formula  symmetry  system  method  workfunction [eV]
(100)-oriented As1 Nb2 Ti1 surface  I-4, #82  t_film = 10.2 Å  r2SCAN  3.78
(111)-oriented Cu3Au-type MgPt3 surface  -  t_film = 9.0 Å  r2SCAN  4.87
TiRu3Al2  Cmmm  (010) surface, 6.3 Å film  PBEsol  4.75
(100)-oriented Ge2 Mg1 Pd1 Sr1 surface  I-4m2, #119  t_film = 4.3 Å  HSE06  2.91